Calculated properties

Crystal & Case & Method & Remark & Activation barrier (from the adsorbed state) [eV] & Transition-state energy (relative to the separated reactants) [eV] & Reverse barrier (from the adsorbed products) [eV] \\
\hline
α-cristobalite SiO$_{2}$(101) with 4.9 Si-CH$_{3}$ per nm² & etch step (*O)3Si(CH3) + HF(g) + HF(g) → (*O)3SiF + CH4(g) + HF(g) (HF replacing CH3, with a second HF as the proton's relay), A$_{cell}$ = 1.63 nm² & RPBE//r²SCAN+rVV10 & r2SCAN+rVV10 missed its lab check on barriers & 2.41 & 2.00 & 3.71 \\